When KZnAs (P63/mmc) (+1.5% uniaxial strain along [0001]) is calculated with PBEsol, the strain energy is 0.609 meV/atom and the applied uniaxial stress (σ > 0 for tension) is 0.597 GPa.
We ran PET-MAD-S 1.6 (machine-learned potential) on trigonal Mg<sub>2</sub>CaAs<sub>2</sub> (No. 164) (+0.75% biaxial strain in the (0001) plane) and found that its strain energy is 1.007 meV/atom and its average in-plane stress (tensile positive) is 0.910 GPa.
When rhombohedral HfSiC<sub>2</sub> (No. 160) (+0.5% biaxial strain in the (0001) plane) is calculated with MACE-MPA-0 (machine-learned potential), the strain energy is 0.485 meV/atom and the average in-plane stress (tensile positive) is 1.146 GPa.
We ran PET-OMat-S+D3(BJ) (machine-learned potential) on zinc-blende ZnSe (F-43m) (-2% biaxial strain in the (001) plane) and found that its strain energy is 4.410 meV/atom and its average in-plane stress (tensile positive) is -1.591 GPa.
We ran GFN1-xTB (tight binding) on InGaN2 (R3m) (+2.4% uniaxial strain along [0001]) and found that its strain energy is 3.170 meV/atom and its applied uniaxial stress (σ > 0 for tension) is 2.910 GPa.
We ran PBE+D3(BJ) on zinc-blende BP (F-43m) (+1.5% uniaxial strain along [111], other dimensions held) and found that its strain energy is 3.288 meV/atom and its applied uniaxial stress (σ > 0 for tension) is 6.203 GPa.
When rhombohedral GaBAs<sub>2</sub> (No. 160) (+1.5% uniaxial strain along [0001]) is calculated with PET-OMat-S (machine-learned potential), the strain energy is 2.209 meV/atom and the applied uniaxial stress (σ > 0 for tension) is 2.508 GPa.
We ran PBEsol on half-Heusler NiScSb (+0.5% biaxial strain in the (111) plane) and found that its strain energy is 0.604 meV/atom and its average in-plane stress (tensile positive) is 1.136 GPa.
We ran GFN1-xTB (tight binding) on wurtzite InN (+3.6% uniaxial strain along [11-20], other dimensions held) and found that its strain energy is 8.027 meV/atom and its applied uniaxial stress (σ > 0 for tension) is 4.006 GPa.
We ran PBE on layered RhLiO<sub>2</sub> (No. 166) (-2% biaxial strain in the (0001) plane) and found that its strain energy is 6.962 meV/atom and its average in-plane stress (tensile positive) is -5.674 GPa.
When antifluorite SnMg<sub>2</sub> (No. 225) (-1.5% biaxial strain in the (001) plane) is calculated with PET-MAD-S 1.6 (machine-learned potential), the strain energy is 3.340 meV/atom and the average in-plane stress (tensile positive) is -1.436 GPa.
When c-BN (-3% biaxial strain in the (001) plane) is calculated with PBE+D3(BJ), the strain energy is 31.80 meV/atom and the average in-plane stress (tensile positive) is -29.92 GPa.
We ran GFN1-xTB (tight binding) on cubic GaAs (+2.4% biaxial strain in the (001) plane, other dimensions held) and found that its strain energy is 9.963 meV/atom and its average in-plane stress (tensile positive) is 2.655 GPa.
We ran rSCAN on cubic PtHfSi (No. 216) (-0.75% biaxial strain in the (111) plane) and found that its strain energy is 2.142 meV/atom and its average in-plane stress (tensile positive) is -2.454 GPa.
When AlBNAs (R3m) (-3% uniaxial strain along [0001]) is calculated with PBE+rVV10L, the strain energy is 12.27 meV/atom and the applied uniaxial stress (σ > 0 for tension) is -10.44 GPa.
We ran SevenNet-l3i5 (machine-learned potential) on fluorite-type PtAl2 (Fm-3m) (+1.6% biaxial strain in the (110) plane) and found that its strain energy is 1.602 meV/atom and its average in-plane stress (tensile positive) is 0.809 GPa.